Au2Y2Te in P-6m2 by r2SCAN → minimum optical phonon frequency ω_min at the Γ point (imaginary modes negative) 40.29 cm⁻¹
InCoPt2 in P4/mmm by HSE06 → minimum optical phonon frequency ω_min at the Γ point (imaginary modes negative) 99.35 cm⁻¹
Ga5Sr in P6/mmm by MACE-MPA-0 (machine-learned potential) → minimum optical phonon frequency ω_min at the Γ point (imaginary modes negative) 43.91 cm⁻¹
AlZn2 in Cmmm by r2SCAN → minimum optical phonon frequency ω_min at the Γ point (imaginary modes negative) 95.73 cm⁻¹
CuZr2P in Amm2 by HSE06 → minimum optical phonon frequency ω_min at the Γ point (imaginary modes negative) 153.2 cm⁻¹
Al8Ta3Y in R3m by MACE-MPA-0 (machine-learned potential) → minimum optical phonon frequency ω_min at the Γ point (imaginary modes negative) 37.07 cm⁻¹
Sn5Ge2Si3 in R3m by PET-MAD-S 1.6 (machine-learned potential) → minimum optical phonon frequency ω_min at the Γ point (imaginary modes negative) 29.16 cm⁻¹
ordered Ba0.5Ca0.5S in R-3m by r2SCAN → minimum optical phonon frequency ω_min at the Γ point (imaginary modes negative) 106.6 cm⁻¹
C2HgN2S2 in C2/m, at 2 GPa by rVV10 → minimum optical phonon frequency ω_min at the Γ point (imaginary modes negative) 33.96 cm⁻¹
Al2Se5 in C2/m, -3% uniaxial strain along [010], other dimensions held by rVV10 → minimum optical phonon frequency ω_min at the Γ point (imaginary modes negative) 43.69 cm⁻¹
Zr3W3Ge2Si in P-62m by HSE06 → minimum optical phonon frequency ω_min at the Γ point (imaginary modes negative) 97.18 cm⁻¹
SnCdRhRu in F-43m, on the lattice of RuRhZnSn by HSE06 → minimum optical phonon frequency ω_min at the Γ point (imaginary modes negative) 204.5 cm⁻¹